MgHg (#194) by r²SCAN → net moment 0.00 μB/atom
BaMgGe (#62) by GGA-PBE → net moment 0.00 μB/atom
EuB2O3F2 (#150) by HSE06+D3 → net moment 0.88 μB/atom
Li3Hg (#225) by GGA-PBE → net moment 0.00 μB/atom
BaCu2O3 (#65) by r²SCAN+rVV10 → net moment 0.00 μB/atom
KMnGaF7 (Imma) by r²SCAN+U → net moment 0.00 μB/atom
Na4PdS3 (#71) by optB86b-vdW → net moment 0.00 μB/atom
Tm4Nb2O11 (#8) by GGA-PBE (remark: 4f moments left out) → net moment 0.00 μB/atom
Nb4SiSb2 (I4/mcm) by GGA-PBE → net moment 0.00 μB/atom
KMn2P2 (I4/mmm) by HSE → net moment 0.00 μB/atom
TaRhSn (#194) by r²SCAN → net moment 0.00 μB/atom
MgSiO2(OH)2 (Pm) by r²SCAN → net moment 0.00 μB/atom
DyCuSb2 (#129) by r²SCAN (remark: 4f moments left out) → net moment 0.00 μB/atom
Rb2ZnTe2 (Ibam) by r²SCAN → net moment 0.00 μB/atom
Cs2BeSiO4 (#44) by r²SCAN+rVV10 → net moment 0.00 μB/atom
LiFeN (#62) by r²SCAN+rVV10 → net moment 0.00 μB/atom